crystal	space group	system	theory	remark	result
ScFe2CP	Cmcm	-	DFT (LDA)	-	electronic density of states near the Fermi level (within about 0.4 eV) 0.598 states/eV per atom
Mg4NiB15	Cm	near configuration	PET-OMat-S+D3(BJ) (machine-learned potential)	doubtful: the cells may differ in a second way, such as a distortion that only some of them made, so their differences needn't come from the stated change	binding energy E_b of the defect pair (negative for attraction) 0.003 eV